Computed values

[r2SCAN] Re₂Co₂₁B₆ (Fm3̄m): electrons per atom (filled shells, Re 5d) = 5.9, band centre from the Fermi level (filled shells, Re 5d) = -3.79 eV, electrons per atom (filled shells, Co 3d) = 7.8, band centre from the Fermi level (filled shells, Co 3d) = -2.66 eV, electrons per atom (filled shells, B 2p) = 2.8, band centre from the Fermi level (filled shells, B 2p) = -4.83 eV
[HSE06] AuPClF₃ (Pnma): theoretical least direct gap = 4.56 eV, theoretical band gap with spin-orbit coupling = 4.07 eV, theoretical least direct gap with spin-orbit coupling = 4.30 eV
[HSE06] TlC₃ON₃ (C2/c): theoretical least direct gap = 2.85 eV, theoretical band gap with spin-orbit coupling = 2.83 eV, theoretical least direct gap with spin-orbit coupling = 2.83 eV
[r2SCAN] SnIrSe (P2₁/c): bulk modulus = 131 GPa